Computed values

Sb3AsTe6 (P21/m) was studied in r2SCAN+D4, where its D_calc equals 5.90 g cm⁻³ and its E_hull (compound itself excluded from the hull) equals 43 meV atom⁻¹. La2NiGaSi2 (Imm2, orthorhombic) was studied in r2SCAN, where its D_calc equals 5.94 g cm⁻³, its E_hull (compound itself excluded from the hull) equals 43 meV atom⁻¹, its cohesive energy per atom equals 4.91 eV atom⁻¹ and its electronic DOS g(E_F) equals 0.49 per eV per atom. CuNi7S16 (P-1, triclinic) was studied in HSE06, where its D_calc equals 4.31 g cm⁻³ and its E_hull (compound itself excluded from the hull) equals 16 meV atom⁻¹. tetragonal Sr2FeMoO6 (I4/m, tetragonal) was studied in r2SCAN+U, where its D_calc equals 5.71 g cm⁻³, its E_hull (compound itself excluded from the hull) equals 6 meV atom⁻¹ and its electronic DOS g(E_F) equals 0.10 per eV per atom. As measured, it has a density of 5714 kg/m³, or 5.714 g/cm³ (tetragonal double perovskite). TiS3 (P2_1/m, monoclinic) was studied in optB86b-vdW, where its D_calc equals 3.25 g cm⁻³ and its E_hull (compound itself excluded from the hull) equals -42 meV atom⁻¹. As measured, TiS3 (P21/m) has a density of 3.25 g/cm³ (x-ray). Within r2SCAN, La35LuMo6O72 (P1, triclinic) is found to have a D_calc of 6.19 g cm⁻³, an E_hull (compound itself excluded from the hull) of 13 meV atom⁻¹ and a cohesive energy per atom of 6.77 eV atom⁻¹. Within r2SCAN+rVV10, Y2Hf2N3 (C2/m) is found to have a D_calc of 9.11 g cm⁻³, an E_hull (compound itself excluded from the hull) of 45 meV atom⁻¹, a cohesive energy per atom of 6.94 eV atom⁻¹ and an electronic DOS g(E_F) of 0.29 per eV per atom. Zr6ON (R-3, rhombohedral) was studied in r2SCAN, where its D_calc equals 6.61 g cm⁻³, its E_hull (compound itself excluded from the hull) equals -1 meV atom⁻¹, its cohesive energy per atom equals 6.50 eV atom⁻¹ and its electronic DOS g(E_F) equals 0.56 per eV per atom. rhombohedral Bi2Se3 (R-3m, rhombohedral) was studied in r2SCAN, where its D_calc equals 7.18 g cm⁻³, its E_hull (compound itself excluded from the hull) equals -74 meV atom⁻¹ and its cohesive energy per atom equals 2.86 eV atom⁻¹. Experiment gives it a density of 7.5 g/cm³ (hexagonal, 298 K) and a cohesive energy of 2.62 eV per atom (heats of formation). Within r2SCAN+rVV10, Bi10Se3 (R-3m, rhombohedral) is found to have a D_calc of 9.05 g cm⁻³, an E_hull (compound itself excluded from the hull) of 8 meV atom⁻¹, a cohesive energy per atom of 2.74 eV atom⁻¹ and an electronic DOS g(E_F) of 0.07 per eV per atom. Within r2SCAN+rVV10, ordered BeGe0.5Si0.5As2 (I-4, tetragonal) is found to have a D_calc of 4.53 g cm⁻³, an E_hull (compound itself excluded from the hull) of 0 meV atom⁻¹ and a cohesive energy per atom of 3.88 eV atom⁻¹. Within PBEsol, Ho2GaSi (P2_1/m, monoclinic) is found to have a D_calc of 8.21 g cm⁻³, an E_hull (compound itself excluded from the hull) of -12 meV atom⁻¹ and an electronic DOS g(E_F) of 0.67 per eV per atom. Be5Te3Se2 (I-4m2) was studied in r2SCAN+rVV10, where its D_calc equals 4.82 g cm⁻³, its E_hull (compound itself excluded from the hull) equals 34 meV atom⁻¹ and its cohesive energy per atom equals 3.86 eV atom⁻¹. CaLaScSi2 (P4/mbm, tetragonal) was studied in r2SCAN, where its D_calc equals 3.75 g cm⁻³, its E_hull (compound itself excluded from the hull) equals 100 meV atom⁻¹, its cohesive energy per atom equals 4.53 eV atom⁻¹ and its electronic DOS g(E_F) equals 0.23 per eV per atom. Within r2SCAN, W2OsB2 (Pnnm, orthorhombic) is found to have a D_calc of 17.25 g cm⁻³, an E_hull (compound itself excluded from the hull) of 35 meV atom⁻¹, a cohesive energy per atom of 7.56 eV atom⁻¹ and an electronic DOS g(E_F) of 0.48 per eV per atom. Chevrel-phase Mo3Te4 was studied in PBEsol, where its D_calc equals 7.66 g cm⁻³, its E_hull (compound itself excluded from the hull) equals -9 meV atom⁻¹ and its electronic DOS g(E_F) equals 0.50 per eV per atom. Within r2SCAN, Hf5Ir3 (P6_122, hexagonal) is found to have a D_calc of 16.08 g cm⁻³, an E_hull (compound itself excluded from the hull) of 4 meV atom⁻¹, a cohesive energy per atom of 7.52 eV atom⁻¹ and an electronic DOS g(E_F) of 0.80 per eV per atom. Within r2SCAN, ordered Ta2.5Nb0.5C2 (C2/m, monoclinic) is found to have a D_calc of 13.49 g cm⁻³, an E_hull (compound itself excluded from the hull) of 85 meV atom⁻¹, a cohesive energy per atom of 8.29 eV atom⁻¹ and an electronic DOS g(E_F) of 0.23 per eV per atom. Within r2SCAN, Mg6AgGa3 (P-1, triclinic) (no spin) is found to have a D_calc of 4.02 g cm⁻³, a cohesive energy per atom of 2.29 eV atom⁻¹ and an electronic DOS g(E_F) of 0.312 per eV per atom. C15 MgCu2 was studied in r2SCAN, where its D_calc equals 5.96 g cm⁻³, its E_hull (compound itself excluded from the hull) equals -57 meV atom⁻¹, its cohesive energy per atom equals 3.29 eV atom⁻¹ and its electronic DOS g(E_F) equals 0.39 per eV per atom. Experimentally, it has a density of 5.76 g/cm³ (single crystal, 298 K). Within r2SCAN, NaBiTe2 (R-3m, rhombohedral) (no spin) is found to have a D_calc of 6.13 g cm⁻³ and a cohesive energy per atom of 2.62 eV atom⁻¹. Cu2CdSiTe2Se2 (Fmm2) was studied in r2SCAN+rVV10, where its D_calc equals 5.71 g cm⁻³, its E_hull (compound itself excluded from the hull) equals 32 meV atom⁻¹ and its cohesive energy per atom equals 3.41 eV atom⁻¹. Within r2SCAN, Ca2GaSnN (P21/m) is found to have a D_calc of 4.38 g cm⁻³, an E_hull (compound itself excluded from the hull) of 80 meV atom⁻¹, a cohesive energy per atom of 3.75 eV atom⁻¹ and an electronic DOS g(E_F) of 0.21 per eV per atom. chalcopyrite CaGeN2 was studied in r2SCAN+rVV10, where its D_calc equals 4.49 g cm⁻³, its E_hull (compound itself excluded from the hull) equals -143 meV atom⁻¹ and its cohesive energy per atom equals 4.82 eV atom⁻¹. Ba3(AsO4)2 (R-3m) was studied in r2SCAN, where its D_calc equals 5.57 g cm⁻³, its E_hull (compound itself excluded from the hull) equals -171 meV atom⁻¹ and its cohesive energy per atom equals 5.18 eV atom⁻¹. In experiments on it, the density is 5.6 g/cm³ (trigonal). Within r2SCAN, Hf3Co2Zn3 (Cmcm, orthorhombic) is found to have a D_calc of 10.98 g cm⁻³, an E_hull (compound itself excluded from the hull) of 181 meV atom⁻¹, a cohesive energy per atom of 4.27 eV atom⁻¹ and an electronic DOS g(E_F) of 0.63 per eV per atom. Ti12SnSb3 (Pmmm) was studied in r2SCAN, where its D_calc equals 6.12 g cm⁻³, its E_hull (compound itself excluded from the hull) equals 3 meV atom⁻¹, its cohesive energy per atom equals 4.61 eV atom⁻¹ and its electronic DOS g(E_F) equals 0.86 per eV per atom. NdB6 (Pm-3m) was studied in r2SCAN, where its D_calc equals 4.93 g cm⁻³ and its electronic DOS g(E_F) equals 0.103 per eV per atom. In experiments on NdB6 (Pm-3m), the density is 4.93 g/cm³ (cubic, 298 K). Within r2SCAN, LaMoO4 (C2/c) is found to have a D_calc of 6.01 g cm⁻³, an E_hull (compound itself excluded from the hull) of 33 meV atom⁻¹ and a cohesive energy per atom of 6.37 eV atom⁻¹. LiVP2Se6 (C2, monoclinic) was studied in r2SCAN, where its D_calc equals 4.13 g cm⁻³, its E_hull (compound itself excluded from the hull) equals -23 meV atom⁻¹ and its cohesive energy per atom equals 3.42 eV atom⁻¹. BaGeO3 (P6_3/mmc, hexagonal) was studied in r2SCAN+rVV10, where its D_calc equals 6.16 g cm⁻³, its E_hull (compound itself excluded from the hull) equals 65 meV atom⁻¹ and its cohesive energy per atom equals 5.41 eV atom⁻¹. Measurements on BaGeO3 (hexagonal) find a density of 4.73 g/cm³. Within r2SCAN+rVV10, ZnTi5N6 (C2/m) is found to have a D_calc of 5.67 g cm⁻³, an E_hull (compound itself excluded from the hull) of 45 meV atom⁻¹, a cohesive energy per atom of 6.28 eV atom⁻¹ and an electronic DOS g(E_F) of 0.35 per eV per atom.